We ran optB88-vdW//rev-vdW-DF2 on cyclo-[C(C(CH2)2)CHCHC(CH3)CHCH] on Ru(10-15) (remark: the same calculation in rev-vdW-DF2 missed its lab check) and found that its E_f (vs. CH4(g), H2(g)) is 6.42 eV.

When low-density amorphous InGaZnO4 (5.24 g/cm³) containing one interstitial N2 molecule (E_F = E_C, N2 gas reference, site bordering a void, molecular N2 for q = 0, one N without metal bonds, the other with N–Zn bond length 2.41 Å) is calculated with DD-PBE0 (remark: a learned potential made the glass; not checked against measurements; without dispersion; one site in one model), the defect formation energy E^f[X^q] for q = 0 is 0.04 eV.

When SiH adsorbed on Mo(110) already carrying 7.1 SiCl adsorbates per square nanometre (simulation cell of 1.12 nm² in the surface plane) is calculated with RPBE//rev-vdW-DF2 (remark: the same calculation in rev-vdW-DF2 missed its lab check on clean surfaces), the E_f (vs. SiH4(g), H2(g)) is -0.23 eV and the adsorption energy penalty vs. the clean surface (positive = weaker binding) is 0.97 eV.